DFT results

Task: estimate the optB86b-vdW result for the (010) surface of Be2ZnSe3 (space group Cc, monoclinic) (5.6 Å thick film) (remark: doubtful: it includes the strain energy of another functional's geometry).
Answer: specific surface energy 0.66 J m⁻²

Task: estimate the AM05 result for the (110) surface of VCo3Ga2 (space group P4/mmm, tetragonal) (3.8 Å thick film) (remark: doubtful: it includes the strain energy of another functional's geometry).
Answer: specific surface energy 2.25 J m⁻²

Q: What does r2SCAN+rVV10 give for the (100) surface of Tl2MnSiSe4 (space group I-42m, tetragonal) (11.9 Å thick film) (remark: not the ground state; doubtful: it includes the strain energy of another functional's geometry)?
A: The specific surface energy is 0.32 J m⁻².

Q: What does PET-OMat-S (machine-learned potential) give for the (001) surface of VCoAs (space group Pnma, orthorhombic) (6.8 Å thick film)?
A: The specific surface energy is 1.89 J m⁻².